{"formula": "ordered Ca2NCl0.5I0.5", "sg": "R-3m, rhombohedral", "xc": "hybrid DFT (HSE06)", "calculated band gap [eV]": 3.38}